Simulation summary

bare (0001) surface of α-Al2O3, C atom (bonded to 3 H and C) of intact adsorbed EtCOOH, coverage 0.73 per nm² / HSE06 ΔSCF on r2SCAN+rVV10 geometries (remark: at best metastable, as a reacted form is lower) / carbon 1s ionisation energy referred to the adsorbate-free surface's vacuum level after calibration against a single measured line 290.85 eV
CH3-terminated amorphous SiO2 (4.1 Si-CH3 nm⁻²), C atom (in C11H20O2; bonded to 4 C; one of 2 alike) of reacted 2,2,6,6-tetramethyl-3,5-heptanedione (enol) (turned into C12H23O2 (with CH3 from the slab, on Si)), coverage 0.34 per nm² / r2SCAN ΔSCF on r2SCAN+rVV10 geometries (remark: its lab check passed, but had no case like this; one small patch, and a learned potential made the glass; other products may be lower) / carbon 1s ionisation energy referred to the adsorbate-free surface's vacuum level after calibration against a single measured line 289.74 eV
clean (110) surface of molybdenum, C atom (bonded to H, 2 C and Hf; C-C 1.42 to 1.47 Å, C-Hf 2.47 Å) of intact adsorbed HfCp2Me2, coverage 0.89 per nm² / RPBE ΔSCF on r2SCAN+rVV10 geometries (remark: its lab check passed, but had no case like this; partly dissociated, with a bond stretched by over 18%; at best metastable, as a reacted form is lower) / BE(C 1s) relative to the Fermi edge with single-line experimental calibration 284.09 eV
clean (0001) surface of ruthenium, C atom (in C6H13S; bonded to 2 H and 2 C; one of 4 alike) of reacted HexSH (split into C6H13S (on Ru) and H (on Ru)), coverage 0.99 per nm² / PBEsol ΔSCF on r2SCAN+rVV10 geometries (remark: its lab check passed, but had no case like this; other products may be lower) / BE(C 1s) relative to the Fermi edge with single-line experimental calibration 284.24 eV